Within AM05, the (001) surface plane of Mn2Ni4Zn3 in C2/m (22.1 Å thick) (remark: doubtful: it includes the strain energy of another functional's geometry) is found to have a surface energy of 2.3 J/m2.

The point defect Mo_Y in β-yttrium disilicate in C2/m (site fraction 1/6) was studied in r²SCAN+rVV10, where its net spin moment of the cell equals 3 μB and its largest spin moment on one atom equals 1.980 μB.

Within r2SCAN meta-GGA, Zr2TiMoC4 in C2/m is found to have a lattice constant a of 10.60 Å, a lattice constant b of 3.194 Å and a lattice constant c of 5.532 Å.

Within PET-OMat-S (machine-learned potential), the point defect Ag_Rh in Sc4Rh2CoZn in R-3m (site fraction 1/8) is found to have a substitution energy of 1.4 eV.

Within DFT (PBEsol), the point defect Mn_i[0] in FrMnBr3 in P63/mmc (periodic cell with 30 atoms) (remark: not the ground state) is found to have a net spin moment of the cell of 33 μB and a largest spin moment on one atom of 4.332 μB.

Within PET-OMat-S+D3(BJ) (machine-learned potential), a neutral Ag-on-Sc antisite in Cs2ScAgF6 in Fm-3m (40-atom cell, from the pure elements) is found to have a formation energy of 10.8 eV.

Within r2SCAN meta-GGA, the (100) surface of Ni5Ge in Cmmm (3.5 Å film) is found to have a work function of 4.8 eV.

Within r2SCAN meta-GGA, the point defect Hf_Nb in Nb2Zn3Ga in R-3m (site fraction 1/8) is found to have a density of states within about 0.4 eV of the Fermi level of 0.431 states/eV per atom.

Within vdW-DF3-opt2, Cs2In2As2O in C2/m is found to have a volume of 29 Å³/atom.

Within MACE-MPA-0 (machine-learned potential), a neutral In vacancy (11-fold site) in Co2In3 in P-3m1 (30-atom cell, In-rich) is found to have a formation energy of 1.8 eV.

The point defect Ge_In (site 4 of 4) in In4Se3S in Pmm2 (site fraction 1/16) was studied in r²SCAN+D3(BJ) (remark: doubtful: the moment doesn't fit the electron count, so bands are partly filled on this k-mesh), where its computed widest gap near the Fermi level equals 0.200 eV and its computed gap between filled and empty levels equals 0.000 eV.

The (100) surface plane of InAl4N5 in I-4 (3.5 Å thick) was studied in HSE06 hybrid DFT, where its electron affinity equals 5.0 eV.

Within MS1, CoCuAl in I4mm is found to have a density of states within about 0.4 eV of the Fermi level of 0.525 states/eV per atom.

NiCuIn4 in P4/mmm was studied in HSE06 hybrid DFT, where its computed band gap equals 0.0 eV.

Within r²SCAN+D3(BJ)-ATM, Ba2RuO2Se2 in C2/m is found to have a largest spin moment on one atom of 1.247 μB.

Within HSE06 hybrid DFT, the (101) surface plane of TaV2Mn3 in P4/mmm (8.3 Å thick) is found to have a computed band gap of 0.0 eV.

Au8In in I4/mmm was studied in HISS, where its computed band gap equals 0.0 eV.

Within r²SCAN+SOC, TaTiSi in P4/mbm is found to have a volume of 16 Å³/atom.

Within DFT (PBEsol), the point defect V_Zn[0] (site 5 of 6) in MgZn3S4 in P3m1 (periodic cell with 48 atoms) (remark: doubtful: the moment doesn't fit the electron count, so bands are partly filled on this k-mesh) is found to have a net spin moment of the cell of 0.933 μB and a largest spin moment on one atom of 0.166 μB.

Within mBJ, In6Al2PtO8 in Fm-3m is found to have a computed band gap of 1.9 eV.

Within HSE06 hybrid DFT, the (101) surface of CrCuAl in P4/nmm (8.3 Å film) (remark: doubtful: it includes the strain energy of another functional's geometry) is found to have a surface energy of 2.3 J/m2.

A sheet of CuSe2Cl in P21/c (1 layer) was studied in DFT-LDA, where its mean electron effective mass equals 1.08 m_e.

Within r2SCAN meta-GGA, In substituting for Sn in Ni2AuSn in I4/mmm (1 in 8) (remark: doubtful) is found to have a density of states within about 0.4 eV of the Fermi level of 0.525 states/eV per atom.

The point defect V_Sc[0] (13-fold site) in MgSc3Au2 in P4/mmm (vs. pure elements, 54 atoms/cell) was studied in HSE06 hybrid DFT (remark: doubtful: it includes the strain energy of another functional's geometry), where its formation energy equals 1.3 eV.